DFT results

Within PBEsol, Y₂FeC₂ (C2/m, No. 12) is found to have a formation energy of -0.4 eV/atom.
La4Ru4SnGeSi2 (I4mm) was studied in HSE06, where its formation energy equals -0.8 eV/atom.
Zr₅MnSb₂ (I4/mcm, No. 140) was studied in r²SCAN (remark: doubtful), where its formation energy equals -0.6 eV/atom.
Ba₃SrSnS₅ (Cm, No. 8) was studied in PBEsol, where its formation energy equals -1.8 eV/atom.
Within r²SCAN, Ni3P (Cmcm) is found to have a formation energy of -0.4 eV/atom. Experiment gives Ni3P (I-4) a formation enthalpy of -50.2 kcal/mol (298 K).
Ga₂Al₅N₇ (Imm2, No. 44) was studied in HSE06 (remark: doubtful: it includes the strain energy of another functional's geometry), where its formation energy equals -1.2 eV/atom.
Within TM, Ca₂GaGeAs (P2₁/m, No. 11) (remark: doubtful: it includes the strain energy of another functional's geometry) is found to have a formation energy of -0.7 eV/atom.
Within rSCAN, W₆P₅N (P6̄2m, No. 189) (remark: doubtful: it includes the strain energy of another functional's geometry) is found to have a formation energy of -0.3 eV/atom.
Within HSE06+D3(BJ), HfZr3Ti2S4Se8 (P1) (remark: doubtful: it includes the strain energy of another functional's geometry) is found to have a formation energy of -1.5 eV/atom.
Within PET-OMat-S (machine-learned potential), HfZrTa2Si2 (I4mm) is found to have a formation energy of -0.7 eV/atom.
HfTi₂Al₄ (I4/mmm, No. 139) was studied in PBEsol, where its formation energy equals -0.4 eV/atom.
Zn₂SiO₄ (zinc silicate) (I4̄2m, No. 121) was studied in PBEsol, where its formation energy equals -2.1 eV/atom. As measured, Zn2SiO4 (R-3) has a formation enthalpy of -1636.7 kJ/mol (298 K).
Pd₃NiZn₂ (Cmmm, No. 65) was studied in r²SCAN (remark: doubtful), where its formation energy equals -0.4 eV/atom.
Fe₃Ge₂ (R3̄m, No. 166) was studied in MACE-MPA-0 (machine-learned potential), where its formation energy equals -0.1 eV/atom.
Within PBEsol, Ni₂CuSn₄ (R3̄m, No. 166) is found to have a formation energy of -0.2 eV/atom.
Within PBEsol, Cu₂HfS₃ (P2₁/m, No. 11) is found to have a formation energy of -0.9 eV/atom.
Within r2SCAN+SOC, an ultrathin sheet of NbTi₂Sn₂S₁₀ (C2/m, No. 12) (layer number N = 1) (remark: doubtful: it includes the strain energy of another functional's geometry) is found to have a formation energy of -1.0 eV/atom.
Within r2SCAN+rVV10, Mo2VReS8 (Imm2) (remark: doubtful: it includes the strain energy of another functional's geometry) is found to have a formation energy of -1.0 eV/atom.
Within r²SCAN, YNi₄Sn₆ (I4̄2m, No. 121) is found to have a formation energy of -0.2 eV/atom.
Within PBEsol, YScCu2O4 (P-3m1) is found to have a formation energy of -2.4 eV/atom.
Pt₃Pd (P6₃/mmc, No. 194) was studied in r²SCAN, where its formation energy equals 0.0 eV/atom.
Within PBEsol, Cd₈Zn₂SeS₇Te₂ (C2, No. 5) is found to have a formation energy of -0.6 eV/atom.
Ti₄Ta₄W₃ (C2/m, No. 12) was studied in HSE06 (remark: doubtful: it includes the strain energy of another functional's geometry), where its formation energy equals 0.0 eV/atom.
Within MS-PBEl, Bi₄Ge₃O₁₂ (bismuth germanate) (I4̄3d, No. 220) (remark: doubtful: it includes the strain energy of another functional's geometry) is found to have a formation energy of -1.4 eV/atom.